- monoclinic MgO3Sn in C2/m: DFT (PBE) volume per atom 12.3 A^3/atom
- orthorhombic NiPtSi2 in Pmn21: MACE-MPA-0 (machine-learned potential) volume per atom 13.8 A^3/atom
- Ge2CO2 in I-4m2: MACE-MPA-0+D3(BJ) (machine-learned potential) volume per atom 12.4 A^3/atom
- rhombohedral PbSeSnTe in R3m: DFT (PBE) volume per atom 31.4 A^3/atom